DFT results

Task: estimate the DFT (LDA) result for the (110) facet of GaNiV in I4mm, no. 107 (15.1 Å thick layer).
Answer: work function 4.69 eV

Task: estimate the HISS result for a neutral O vacancy (VO) (next to 2 Ta) in Pb2FeTaO6 (lead ferrotantalate) in Amm2, no. 38 (supercell size: 30 atoms) (remark: not the ground state).
Answer: computed widest gap near the Fermi level 1.781 eV, computed gap between filled and empty levels 1.781 eV, net spin moment of the cell 13 μB and largest spin moment on one atom 4.179 μB

Q: What does DFT-r2SCAN give for a two-dimensional structure of Sn2Pt3SeS9 in Cm, no. 8 (1-layer-thick film) (remark: doubtful)?
A: The electron affinity is 4.87 eV.

Q: What does DFT-r2SCAN give for a neutral Mg-on-Sn antisite (MgSn) in Sn2La9Mg in P4/mmm, no. 123 (supercell size: 24 atoms)?
A: The density of states within about 0.4 eV of the Fermi level is 1.229 states/eV per atom.

Q: What does vdW-DF-C09 give for Ir substituting for Rh (next to 1 P) in Rh2Ni2AsP in P4mm (1 in 8)?
A: The density of states within about 0.4 eV of the Fermi level is 0.250 states/eV per atom.

Q: What does DFT-HSE06 give for an Al substitutional on Ge (AlGe) (site 5 of 5) in Sn3Ge5SeTe7 in P1, no. 1 (1 out of 10) (remark: doubtful: it includes the strain energy of another functional's geometry)?
A: The substitution energy is -0.14 eV.

Task: estimate the DFT-HSE06 result for AlGa6N7 in Cm, no. 8.
Answer: computed widest gap near the Fermi level 3.306 eV and computed gap between filled and empty levels 3.306 eV

Q: What does DFT-r2SCAN give for Hf3Sc3Au8 in Amm2?
A: The energy of formation is -0.67 eV/atom.

Task: estimate the DFT-PBEsol result for the (100) facet of Cu2Y2O5 in C2/m, no. 12 (11.5 Å thick layer).
Answer: work function 4.98 eV

Q: What does DFT-r2SCAN give for Fe substituting for Ni in SrNi2Zn3 in P6/mmm (1 in 12)?
A: The density of states within about 0.4 eV of the Fermi level is 0.491 states/eV per atom, the spin polarisation near the Fermi level is -2.98 %, the net spin moment of the cell is 2.198 μB and the largest spin moment on one atom is 2.864 μB.

Task: estimate the HISS result for Bi6AgPt in R-3, no. 148 (remark: doubtful).
Answer: density of states within about 0.4 eV of the Fermi level 0.375 states/eV per atom

Q: What does r²SCAN+D3(BJ)-ATM give for ZrCuAl in P-62m?
A: The energy of formation is -0.48 eV/atom.

Q: What does DFT-r2SCAN give for the (100) surface of WAlO4 in Cmmm (15.9 Å film) (remark: doubtful)?
A: The work function is 7.11 eV.

Q: What does HISS give for the (10-10) surface of YPt2Sn in P63/mmc (11.7 Å film)?
A: The density of states within about 0.2 eV of the Fermi level is 0.319 states/eV per atom.

Q: What does DFT-r2SCAN give for Ge16Ru4AsP15 in P1, no. 1?
A: The computed widest gap near the Fermi level is 1.247 eV and the computed gap between filled and empty levels is 1.247 eV.

Task: estimate the DFT (LDA) result for ordered BaS0.25Se0.75 in R-3m, no. 166 (remark: doubtful: it includes the strain energy of another functional's geometry).
Answer: energy of formation -2.26 eV/atom

Q: What does DFT-PBEsol give for the (010) facet of InCdAgS3 in Cm, no. 8 (8.1 Å thick layer)?
A: The surface energy is 0.39 J/m2.

Task: estimate the DFT-PBEsol result for the (0001) surface of Mn2Fe4Ni in R-3m (13.9 Å film).
Answer: work function 5.43 eV

Task: estimate the DFT-PBEsol result for a P substitutional on O (PO) (next to 1 Hf and 2 Ti) in Ti2HfGeO8 in Immm, no. 71 (1 out of 32).
Answer: net spin moment of the cell 1 μB and largest spin moment on one atom 0.433 μB

Task: estimate the DFT-r2SCAN result for a Mn substitutional on Sn (MnSn) in Sn2Ru in I4/mcm, no. 140 (1 out of 16).
Answer: lattice constant a 6.358 Å, lattice constant c 5.768 Å, mean distance from the doped site to its 15 nearest neighbours 3.203 Å and change in volume per atom -0.768 %

Q: What does PET-OMat-S (machine-learned potential) give for Sn4Ni2PtPd in P4mm, no. 99?
A: The volume is 18.4 Å³/atom.

Q: What does DFT-r2SCAN give for a (001) slab of ZnNi4O5 (slab thickness ca. 7 Å, Miller indices {110} in the underlying cubic lattice, Fe substitution at the outermost Ni positions)?
A: The net moment is 1.20 μB/atom.

Task: estimate the DFT-r2SCAN result for TaLa2LiO6 in R-3, no. 148 (remark: doubtful).
Answer: mean electron mass 1.89 m_e

Q: What does DFT-r2SCAN give for a neutral O vacancy (VO) (site 1 of 3) in a sheet of As2O3 (arsenious oxide) (supercell size: 20 atoms)?
A: The computed widest gap near the Fermi level is 3.139 eV and the computed gap between filled and empty levels is 3.139 eV.